orthorhombic Pt5CoSc6 (space group No. 65) by r²SCAN -> bulk modulus 141 GPa
monoclinic PtAg3Cl2F6 (space group No. 12) by r²SCAN -> mean Bader charge (Ag) 0.84 e, mean Bader charge (Pt) 2.03 e, mean Bader charge (Cl) -0.46 e, mean Bader charge (F) -0.61 e
hexagonal TlPdGd (space group No. 189) by r²SCAN (remark: metallic, and in good metals electrons carry most of the heat) -> bulk over shear modulus 2.95, longitudinal sound speed 3.37 km/s, transverse sound speed 1.63 km/s, mean sound speed 1.83 km/s, Debye temperature 193 K, minimum lattice thermal conductivity 0.46 W/(m K)
tetragonal Ga4InPd3Ba2 (space group No. 115) by r²SCAN -> electrons per atom (filled shells, Ba 5p) 5.9, band centre from the Fermi level (filled shells, Ba 5p) -13.40 eV, electrons per atom (filled shells, Pd 4d) 9.4, band centre from the Fermi level (filled shells, Pd 4d) -3.09 eV, electrons per atom (filled shells, In 5s) 1.1, band centre from the Fermi level (filled shells, In 5s) -5.93 eV
orthorhombic W14VTi (space group No. 65) by r²SCAN -> resistivity times mean free path along worst axis 12.1 ×10⁻¹⁶ Ω m²
rhombohedral Cu3TlTe3 (space group No. 148) by r2SCAN+rVV10 -> resistivity times mean free path along worst axis 44.8 ×10⁻¹⁶ Ω m²
tetragonal ZnWNbTi (space group No. 99) by r²SCAN -> electrons per atom (filled shells, Zn 3d) 9.9, band centre from the Fermi level (filled shells, Zn 3d) -7.13 eV
triclinic GaRbSi3O8 (space group No. 2) by r²SCAN -> hydrostatic bulk modulus 48.7 GPa
monoclinic Ti2Ca2O5Se2 (space group No. 12) by r²SCAN -> r2SCAN gap without the coupling 0.35 eV
α-TbB3O6 by r²SCAN -> electron effective mass 2.20 electron masses
Y2Co2Ge3 (space group Cmcm) by r²SCAN -> mean Bader basin volume (Y) 15.2 Å³, mean Bader basin volume (Co) 14.5 Å³, mean Bader basin volume (Ge) 21.7 Å³
MnRuSn4 (space group I422) by r²SCAN (remark: metallic, and in good metals electrons carry most of the heat) -> bulk over shear modulus 1.61, longitudinal sound speed 4.50 km/s, transverse sound speed 2.62 km/s, mean sound speed 2.91 km/s, Debye temperature 319 K, minimum lattice thermal conductivity 0.73 W/(m K)